Calculated properties

[rev-vdW-DF2] Ru(CH2CHCHCH2)(PhEt) adsorbed on Ru(0001) precovered with 0.6 PhEt per nm², 1.59 nm² cell, PhEt: ethylbenzene (remark: this method missed its lab check on clean surfaces; a bond is so stretched that an adsorbate may be little more than its pieces): E_ad (negative = bound) = -3.09 eV, shift in adsorption energy vs. the clean surface (positive if weaker) = 0.43 eV
[rev-vdW-DF2//r²SCAN+rVV10] clean InP(111)A-2×2, neutral As atom on P's site, 1.80 nm² cell (remark: r2SCAN+rVV10 missed its lab check): sixth-to-second-layer segregation energy for the fourfold site, negative if favorable = -0.09 eV, segregation energy from layer 6 to a threefold site in layer 2, negative if favored = -0.26 eV, energy change on moving the atom from the sixth to the fourth layer = -0.03 eV
[HSE06 hybrid DFT] wurtzite zinc oxide (P63mc, #186), Al at the Zn position neighboring Ag at the Zn position, charge +1, spin 1/2, about C1 symmetry, nucleus: Ag with 4 O at 2.10 to 2.40 Å, part of the defect and with the most spin: net spin within the atom's Voronoi cell = 0.422 electrons, s-orbital spin population in the atom's PAW sphere = -0.006 electrons, p contribution to the site's PAW-sphere spin magnetisation = 0.006 electrons, atomic d spin population ρ_d (PAW sphere) = 0.404 electrons
[r2SCAN meta-GGA] amorphous ternary oxide containing gallium and zinc in a mole ratio of 1 to 5, Ga atom (bonded to 4 O; 3.10 Å from the defect) at interstitial H (charge -1; as H on metal; nearest metals Zn at 1.5 Å, Zn at 2.0 Å, Zn at 2.7 Å, Zn at 2.8 Å and Zn at 3.0 Å) (remark: such values missed their lab check; a learned potential made the glass; usually not the lowest form at this charge): nuclear quadrupole coupling constant C_Q of ⁷¹Ga = 6.7 MHz, electric-field-gradient (EFG) asymmetry η = 0.61
[HSE06 on r²SCAN geometries] GaN (P63mc) with Cl on 2.78% of the N sites (1.2×10²¹ cm⁻³), periodic array of neutral dopants, at the undoped r2SCAN lattice, no spin-orbit coupling (remark: this method missed its lab check): free-carrier optical mass for light polarised along c (rigid-band host, equal electron concentration) = 0.538 m0, optical effective mass perpendicular to the c axis (undoped host, rigid bands, same electron concentration) = 0.606 m0
[LC-ωPBE-D3(BJ)/SMD//B3LYP-D4] reaction of the HF2⁻ anion with SiF3–N(CH3)2 (model compound for SiCN) that cleaves the Si–N linkage in water, extra explicit waters: 3, etchant: 1 M, mechanism: associative (remark: this method missed its lab check): complexation free energy at 25 °C (reactant complex minus separated reactants) = 35.5 kJ/mol, activation free energy ΔG‡ from the isolated reactants to TS1 at 25 °C (H transfer with formation of the Si-F bond) = 42.9 kJ/mol, G(first intermediate, adduct) − G(separated reactants) at 25 °C = -1.4 kJ/mol, G_rel of the 2nd TS (2 H transfers, T = 25 °C, zero at isolated reactants) = 4.1 kJ/mol, ΔG of the second intermediate vs. separated reactants (adduct, 25 °C) = -56.0 kJ/mol, Gibbs free energy of TS3 (Si-F bond formation) relative to the separated reactants at 25 °C = -39.2 kJ/mol
[r2SCAN meta-GGA] hexagonal boron nitride, H interstitial neighboring Si at the B position, at the measured lattice, charge 0, atom: Si with 1 H at 1.44 Å and 3 N at 1.68 Å, part of the defect: ground-state q_Bader(Si) = 3.00 e
[harmonic transition-state theory on optB88-vdW//rev-vdW-DF2] SiH(CH3)3(ads) → Si(CH3)3(ads) + H(ads) on Mo(110) at a F precoverage of 10.7 nm⁻², slab cell with a surface area of 1.12 nm² (remark: the same calculation in rev-vdW-DF2 missed its lab check on clean surfaces' barriers; the layer rearranges into a higher form than its reference, and a lower one may exist; the layer has a lower arrangement that the search missed; may be too fast, as any rise to the separated fragments isn't counted): log10 k_f(200 °C) in s⁻¹ = 9.5, log10 k_f(300 °C) in s⁻¹ = 9.9, log10 k_f(400 °C) in s⁻¹ = 10.2
[HSE06 hybrid DFT] ordered Ga0.25Al0.75P (P-43m, #215), Er at the Ga position, atomically ordered alloy: only thermodynamically stable charge state = 0.00 e
[HSE06 on r²SCAN geometries] amorphous In-Ga-Zn oxide (In:Ga:Zn = 5:1:6), O atom (bonded to 3 In; 3.95 Å from the defect) at interstitial H (charge -1; as a hydroxyl; nearest metals Zn at 2.4 Å, Zn at 2.4 Å, In at 2.6 Å, In at 2.7 Å and Ga at 3.1 Å) (remark: such values missed their lab check; a learned potential made the glass; it may ionize in a larger cell; metals trap two of the electrons, and in HSE06 such forms are almost never as stable as charge +1): oxygen-17 quadrupolar coupling C_Q = 5.16 MHz
[r²SCAN molecular dynamics] fluorinated monoclinic HfO2(-111), with 18.3 F per nm², one impact of a neutral 25 eV Ar atom, incident along the normal, on a line that passes 1.88 Å from F 1.8 Å above the top and 1.18 Å from F 1.2 Å above the top, slab at 0 K (remark: the total energy wasn't well conserved; one trajectory, not a mean): final kinetic energy of the remaining atoms after 534 fs = 5.82 eV, net potential energy gained by the end of the 534 fs simulation = 5.88 eV, heat carried away to the surrounding material via damping during the entire 534 fs simulation = 12.74 eV
[RPBE//r²SCAN+rVV10] (0001) surface of GaN, hydrogen-terminated away from the reaction site, reaction N2H4(g) + C2H5* → N2H3* + C2H6(g) (exchange with a surface group; the molecule's H atom bonds to the surface group's C atom, and the rest of the molecule stays on the surface) at a surface Ga atom, H on 3 of every 4 surface atoms, including a neighbouring Ga, 1.05 nm² slab cell (remark: not checked against measurements; the barrier may be largely the molecule's release from another site): activation barrier from the adsorbed state = 1.36 eV, transition state energy with respect to the isolated reactants = 0.37 eV, activation energy of the reverse reaction starting from the adsorbed products = 0.54 eV
[binary-encounter-Bethe (BEB) theory on G0W0 levels//ωB97X-D3(BJ)] gaseous ZrCl4(PH3), name: tetrachloro(phosphine)zirconium (remark: not checked against measurements): σ_max (total electron-impact ionization) = 22.9 Å², electron energy at the peak of the ionisation cross section = 67 eV
[RPBE//rev-vdW-DF2] the reaction MoO2Br2* → MoO2Br* + Br* on Si-terminated tetragonal MoSi2(112) precovered with 8.1 Cl per nm², 1.24 nm² cell (remark: the layer has a lower arrangement that the search missed; the barrier may be far too high, as the path may not begin at the reactant's lowest pose; the saddle has no imaginary mode on a rigid slab; the surface itself rearranges; the layer rearranges into a higher form than its reference, and a lower one may exist; may include a further rebuilding of the surface; it binds differently on the clean surface): TS energy shift, covered minus clean surface, gas-referenced = 4.75 eV
[r2SCAN meta-GGA] Ta4N5 (I4/m, #87), interstitial Sb (Sb_i) diffusion: net Bader charge of the Sb atom in the transition state = 1.99 e, m_Sb at the TS = 0 Bohr magnetons, relaxation volume ΔV_rel at the transition state = 20.4 Å³, closest Sb-N contact in the saddle-point configuration = 2.15 Å
[r²SCAN with a full core hole] amorphous ternary oxide containing indium and zinc in a mole ratio of 1 to 2, O atom (of a hydroxyl; neighbours In at 2.17 Å (which has 5 O), In at 2.33 Å (6 O), In at 2.34 Å (5 O); H at 0.970 Å; 0.97 Å from the defect) at interstitial H (charge +1; as a hydroxyl; nearest metals In at 2.5 Å, In at 2.5 Å, In at 2.6 Å, In at 2.7 Å and In at 3.5 Å) (remark: such values missed their lab check; a learned potential made the glass; includes a lasting rearrangement of the glass): oxygen K-edge absorption threshold shift ΔE relative to the same atom in the absence of the defect = 2.20 eV, O K-edge absorption centroid shift relative to the same atom without the defect = 0.76 eV